Calculated properties

| compound | symmetry | theory | GH [GPa] | Young's modulus (Voigt–Reuss–Hill average) [GPa] | isotropic Poisson ratio (VRH) | polycrystalline longitudinal sound velocity [km/s] | vt (polycrystal) [km/s] | elastic-constant Debye temperature TD [K] |
|---|---|---|---|---|---|---|---|---|
| AgHg2GaSe2S2 | P1 | PET-OMAD-S (machine-learned potential) | 16.45 | 44.99 | 0.367 | 3.412 | 1.563 | 180.1 |